| compound | symmetry | case | theory | remark | result |
|---|---|---|---|---|---|
| aluminium antimonide (AlSb) | - | Asᵢ, using elemental reference phases for the atomic chemical potentials | r2SCAN+rVV10 with HSE06 band edges | a lower state may be missing; not checked against measurements | formation energy with Fermi level in mid gap 2.57 eV; most stable charge with Fermi level in mid gap -1 e |
| zinc-blende GaP | F-43m | Cl on P's site, with the pure elements as reservoirs | HSE06 | not checked against measurements | formation energy with Fermi level in mid gap 1.44 eV; most stable charge with Fermi level in mid gap 2 e; formation energy with Fermi level at valence band top (charge +2) -0.82 eV; formation energy with Fermi level at valence band top (charge 0) 2.25 eV; formation energy with Fermi level at valence band top (charge -2) 6.72 eV |
| ordered Ga₀.₁₂₅Al₀.₈₇₅N | Cm, monoclinic | Ru_Ga, ordered alloy, chemical potentials referenced to the elemental phases | HSE06 | a hybrid suits this metal reservoir poorly; not checked against measurements | formation energy with Fermi level in mid gap 4.36 eV; most stable charge with Fermi level in mid gap 1 e; formation energy with Fermi level at valence band top (charge +2) 0.96 eV; formation energy with Fermi level at valence band top (charge +1) 1.75 eV; formation energy with Fermi level at valence band top (charge 0) 4.50 eV; formation energy with Fermi level at valence band top (charge -1) 7.94 eV |
| alpha-GeTe | R3m | Co on Ge's site, with the pure elements as reservoirs | HSE06 | a hybrid suits this metal reservoir poorly; not checked against measurements | formation energy with Fermi level in mid gap -0.47 eV; most stable charge with Fermi level in mid gap -1 e; formation energy with Fermi level at valence band top (charge 0) -0.30 eV; formation energy with Fermi level at valence band top (charge -1) -0.10 eV |
| 2H-molybdenum(IV) selenide | - | F_Se, using elemental reference phases for the atomic chemical potentials | rev-vdW-DF2 with HSE06 band edges | not checked against measurements | formation energy with Fermi level in mid gap -0.71 eV; most stable charge with Fermi level in mid gap 1 e |
| PbZrO3 | Pbam | Na on Zr's site, with the pure elements as reservoirs | HSE06 | a hybrid suits this metal reservoir poorly; not checked against measurements | formation energy with Fermi level in mid gap 6.58 eV; most stable charge with Fermi level in mid gap -3 e; formation energy with Fermi level at valence band top (charge -1) 10.94 eV; formation energy with Fermi level at valence band top (charge -3) 12.40 eV |
| tetragonal zirconium(IV) oxide | - | Zn_Zr, using elemental reference phases for the atomic chemical potentials | rev-vdW-DF2 with HSE06 band edges | not checked against measurements | formation energy with Fermi level in mid gap 6.83 eV; most stable charge with Fermi level in mid gap -2 e |
| wurtzite cadmium monosulfide | - | Sb_S, using elemental reference phases for the atomic chemical potentials | r2SCAN+rVV10 with HSE06 band edges + a polaron self-interaction correction | not checked against measurements | formation energy with Fermi level in mid gap 2.89 eV; most stable charge with Fermi level in mid gap 0.00 e |
| alpha-Si3N4 | P31c | interstitial P, in the growth that favours it most, with chemical potentials relative to the elements of 0 eV for P | r2SCAN with HSE06 band edges | a lower state may be missing; not checked against measurements | formation energy with Fermi level in mid gap 5.35 eV |
| wurtzite InN | P63mc | B on N's site, with the pure elements as reservoirs | rev-vdW-DF2 with HSE06 band edges | an unsure finite-size correction; not checked against measurements | formation energy with Fermi level in mid gap 1.16 eV; most stable charge with Fermi level in mid gap 2 e |
| 4H-SiC | P63mc | Ga on Si's site, on the 2b site with 4 C neighbours at a mean 1.89 Å, with the pure elements as reservoirs | r2SCAN with HSE06 band edges | not checked against measurements | formation energy with Fermi level in mid gap 1.75 eV; most stable charge with Fermi level in mid gap -1 e |
| trigonal Te | P3121 | interstitial Mo, with the pure elements as reservoirs | r2SCAN+rVV10 with HSE06 band edges | an unsure finite-size correction; a lower state may be missing; not checked against measurements | formation energy with Fermi level in mid gap 1.83 eV; most stable charge with Fermi level in mid gap 1 e |
| monoclinic HfO2 | P21/c | Zr on Hf's site, with the pure elements as reservoirs | r2SCAN with HSE06 band edges | not checked against measurements | formation energy with Fermi level in mid gap 0.17 eV; most stable charge with Fermi level in mid gap 0.00 e |
| hexagonal La2O3 | P-3m1 | Bi on La's site, with the pure elements as reservoirs | r2SCAN with HSE06 band edges | not checked against measurements | formation energy with Fermi level in mid gap 5.98 eV; most stable charge with Fermi level in mid gap 0.00 e |
| Pb2ZrTiO6 | R3m | Nb on Ti's site, with the pure elements as reservoirs | HSE06 | a hybrid suits this metal reservoir poorly; not checked against measurements | formation energy with Fermi level in mid gap 0.44 eV; most stable charge with Fermi level in mid gap 1 e; formation energy with Fermi level at valence band top (charge +1) -1.53 eV |
| zinc-blende boron nitride | - | Ti_B, using elemental reference phases for the atomic chemical potentials | r2SCAN with HSE06 band edges | not converged with the cell's size; not checked against measurements | formation energy with Fermi level in mid gap 5.51 eV; most stable charge with Fermi level in mid gap 1 e |
| YAl₃N₄ | Cm, monoclinic | Sn_Y, ordered alloy, chemical potentials referenced to the elemental phases | HSE06 | a lower state may be missing; a hybrid suits this metal reservoir poorly; not checked against measurements | formation energy with Fermi level in mid gap 2.17 eV; most stable charge with Fermi level in mid gap 1 e; formation energy with Fermi level at valence band top (charge +1) 0.30 eV |
| rhombohedral diantimony tritelluride | R3̄m, rhombohedral | Ti_Sb, using elemental reference phases for the atomic chemical potentials | rev-vdW-DF2 with HSE06 band edges | an unsure finite-size correction; not checked against measurements | formation energy with Fermi level in mid gap -1.16 eV; most stable charge with Fermi level in mid gap 1 e |
| rutile magnesium difluoride | P4₂/mnm, tetragonal | Sn_Mg, using elemental reference phases for the atomic chemical potentials | HSE06 | not checked against measurements | formation energy with Fermi level in mid gap 6.06 eV; most stable charge with Fermi level in mid gap 0.00 e; formation energy with Fermi level at valence band top (charge +2) -2.92 eV; formation energy with Fermi level at valence band top (charge +1) 1.56 eV; formation energy with Fermi level at valence band top (charge 0) 6.06 eV; formation energy with Fermi level at valence band top (charge -1) 15.16 eV |
| orthorhombic diantimony triselenide | - | Na_Sb, at the 4c position, 6 × Se at ⟨d⟩ = 2.95 Å, Δμ = 0 for every species exchanged, relative to its elemental phase | rev-vdW-DF2 with HSE06 band edges | not checked against measurements | formation energy with Fermi level in mid gap -1.06 eV; most stable charge with Fermi level in mid gap -2 e |
| red copper oxide (Cu₂O) | Pn3̄m, cubic | Liᵢ, using elemental reference phases for the atomic chemical potentials | HSE06 | a lower state may be missing; not checked against measurements | formation energy with Fermi level in mid gap 0.08 eV; most stable charge with Fermi level in mid gap 1 e; formation energy with Fermi level at valence band top (charge +1) -0.94 eV; formation energy with Fermi level at valence band top (charge 0) 0.72 eV |
| cubic BAs | F-43m | interstitial Cl, with the pure elements as reservoirs | rev-vdW-DF2 with HSE06 band edges | a lower state may be missing; not checked against measurements | formation energy with Fermi level in mid gap 5.95 eV; most stable charge with Fermi level in mid gap 0.00 e |
| 3R-MoS2 | R3m | Sb on Mo's site, with the pure elements as reservoirs | HSE06 | a hybrid suits this metal reservoir poorly; not checked against measurements | formation energy with Fermi level in mid gap 5.35 eV; most stable charge with Fermi level in mid gap -1 e; formation energy with Fermi level at valence band top (charge 0) 5.86 eV; formation energy with Fermi level at valence band top (charge -1) 6.02 eV |
| alpha-GeSe | Pnma | interstitial Ru, with the pure elements as reservoirs | r2SCAN+rVV10 with HSE06 band edges | a lower state may be missing; not checked against measurements | formation energy with Fermi level in mid gap 1.30 eV; most stable charge with Fermi level in mid gap 0.00 e |
| indium monoarsenide (InAs) | - | Sc_In, using elemental reference phases for the atomic chemical potentials | HSE06 | a hybrid suits this metal reservoir poorly; not checked against measurements | formation energy with Fermi level in mid gap -1.24 eV; most stable charge with Fermi level in mid gap 0.00 e; formation energy with Fermi level at valence band top (charge 0) -1.24 eV |
| alpha-aluminum(III) oxide | - | Ca_Al, using elemental reference phases for the atomic chemical potentials | HSE06 | a lower state may be missing; not checked against measurements | formation energy with Fermi level in mid gap 2.47 eV; most stable charge with Fermi level in mid gap -1 e; formation energy with Fermi level at valence band top (charge +1) 4.69 eV; formation energy with Fermi level at valence band top (charge 0) 5.58 eV; formation energy with Fermi level at valence band top (charge -1) 6.53 eV |
| YAG (Y3Al5O12) | Ia-3d | N on O's site, with the pure elements as reservoirs | r2SCAN with HSE06 band edges | not checked against measurements | formation energy with Fermi level in mid gap 5.40 eV; most stable charge with Fermi level in mid gap -1 e |
| zinc-blende Ge₀.₅Si₀.₅ | F4̄3m, cubic | Pt_Ge, using elemental reference phases for the atomic chemical potentials | rev-vdW-DF2 with HSE06 band edges | not checked against measurements | formation energy with Fermi level in mid gap 0.05 eV; most stable charge with Fermi level in mid gap 0.00 e |
| bixbyite yttrium sesquioxide | - | Ptᵢ, using elemental reference phases for the atomic chemical potentials | r2SCAN with HSE06 band edges | a lower state may be missing; not checked against measurements | formation energy with Fermi level in mid gap 4.02 eV; most stable charge with Fermi level in mid gap 0.00 e |
| wurtzite cadmium(II) selenide | - | In_Cd, using elemental reference phases for the atomic chemical potentials | r2SCAN+rVV10 with HSE06 band edges | not checked against measurements | formation energy with Fermi level in mid gap -0.31 eV; most stable charge with Fermi level in mid gap 1 e |
| zinc telluride (ZnTe) | - | Sb_Te, using elemental reference phases for the atomic chemical potentials | rev-vdW-DF2 with HSE06 band edges | not checked against measurements | formation energy with Fermi level in mid gap 0.98 eV; most stable charge with Fermi level in mid gap -1 e |
| cubic dysprosium sesquioxide | - | N_O, using elemental reference phases for the atomic chemical potentials | r2SCAN with HSE06 band edges | the guest's 4f shell is frozen; not checked against measurements | formation energy with Fermi level in mid gap 5.38 eV; most stable charge with Fermi level in mid gap -1 e |